DFT results

r²SCAN+rVV10 gives NaTl3Cl4 [Pm-3m] a crystallographic density D_x of 5.28 g/cm³, a signed distance to the hull of all other phases (positive above) of 82 meV atom⁻¹ and a cohesive energy E_c of 3.05 eV atom⁻¹.
DFT (PBE) predicts that TlSn2IrS6 [P63/mcm] has a ΔE_f of -0.5 eV atom⁻¹.
r2SCAN meta-GGA gives Na2CaCdSb2 [Pmc21] a magnetic moment of 0.0 Bohr magnetons per atom.
DFT (PBEsol) gives LiCuO2 [R-3m] a ΔE_f of -1.1 eV atom⁻¹.
DFT (PBE) gives LaU2Te6 [Immm] a crystallographic density D_x of 7.88 g/cm³, a signed distance to the hull of all other phases (positive above) of 99 meV atom⁻¹, a cohesive energy E_c of 4.29 eV atom⁻¹ and a D(E_F) of 0.88 per eV per atom.
r2SCAN meta-GGA predicts that BaPdP2 [Cmcm] has a shear elastic modulus of 31 GPa and an E of 79 GPa.
r²SCAN+rVV10 gives Li(NH3)Cl [P21] a magnetic moment of 0.0 Bohr magnetons per atom.
r²SCAN+U with independent particles and HSE06's gap, where absorption reaches 1 per μm predicts that FeO [C2/m] (gap: HSE06, wavelength: 589, thickness: 500) (remark: 0.74 eV above the gap) has an optical absorption edge taken at α = 1 μm⁻¹ of 3.00 eV.
HSE06 hybrid DFT predicts that Cs2Tl4SbF9 [Cm] has a theoretical lowest direct bandgap of 4.10 eV.
r2SCAN meta-GGA predicts that Rb2AgRhCl6 [Fm-3m] has a crystallographic density D_x of 3.89 g/cm³, a signed distance to the hull of all other phases (positive above) of -19 meV atom⁻¹ and a cohesive energy E_c of 3.18 eV atom⁻¹.
r²SCAN+U predicts that CsRbCoO3 [Ama2] has a crystallographic density D_x of 4.27 g/cm³ and a signed distance to the hull of all other phases (positive above) of 11 meV atom⁻¹.
HSEsol gives Be2PtS3 [P42/mmc] a V/N of 15 Å3/atom.
r2SCAN meta-GGA gives PaAl3 [Pm-3m] a bulk modulus B of 99 GPa.
r2SCAN meta-GGA gives LaBiSb4 [P21/m] an E of 50 GPa.
r²SCAN+U gives BaCoIO6 [P-31c] a V/N of 14 Å3/atom.
r2SCAN meta-GGA predicts that Li3FeN2 [Ibam] has a bulk modulus B of 94 GPa.
r²SCAN+rVV10 gives Mn2O3(OH) [P21/m] a ΔE_f of -1.9 eV atom⁻¹.
r2SCAN meta-GGA predicts that Na2Ba4W2O11 [Amm2] has a ΔE_f of -2.8 eV atom⁻¹.
r²SCAN+U gives Cr2VWO8 [C2/m] a V/N of 10 Å3/atom.
r2SCAN meta-GGA predicts that MnFeAs2 [P21/m] (no spin) has a V/N of 13 Å3/atom.
r2SCAN meta-GGA predicts that LaCu3Ga4O12 [C2/m] has an energy by which FM order is favored over the best competing order of -12 meV per magnetic atom.
HSE06 hybrid DFT predicts that ordered Cs0.75Li0.25Au [Pmmn] has a theoretical lowest direct bandgap of 1.15 eV.
r²SCAN+rVV10 predicts that PdSe2I6 [P-1] has a magnetic moment of 0.0 Bohr magnetons per atom.
DD-r²SCANH with spin-orbit coupling predicts that CsNaCdO2 [Pnma] has a theoretical band gap E_g of 4.0 eV.